Calculated properties

## AgCuF3 in Pnma
SevenNet-0 (machine-learned potential) results
ΔH_f: -1.28 eV atom⁻¹

## Heusler Co2FeSi
LAK results
calculated electronic band gap: 0.00 eV

## orthorhombic Zr2CoSi(010) surface in Pmc21, film 10.6 angstroms in thickness
optB88-vdW results
remark: doubtful: it includes the strain energy of another functional's geometry
E_surf: 2.21 J/m2

## monoclinic Zn3S2Se in P21, Zn-site B (site 2 of 3), 1 in every 12 substituted
r2SCAN meta-GGA results
lattice constant a: 3.886 Å
lattice parameter b: 6.259 Å
lattice parameter c: 10.07 Å
mean distance between the dopant and its 4 nearest neighbours: 2.072 Å
atomic volume change ΔΩ/Ω_0: -2.865 %

## cubic MgPd2Ga in Fm-3m
LAK results
mean density of states in a window of roughly ±0.4 eV centred on E_F: 0.375 states/eV per atom

## Ce2Si7 in Cmmm, (110) surface, 17.1 Å film
MACE-MPA-0 (machine-learned potential) results
E_surf: 0.98 J/m2

## monoclinic KSnFI2 in P21/m
r²SCAN+D3(BJ) results
calculated minimum direct energy gap: 2.963 eV

## tetragonal WCrB2(100) surface in I41md, film 7.5 angstroms in thickness
DFT (PBEsol) results
mean density of states in a window of roughly ±0.2 eV centred on E_F: 0.631 states/eV per atom
spin polarisation near the Fermi level: 0.02 %
largest local magnetic moment (spin contribution): 1.379 μB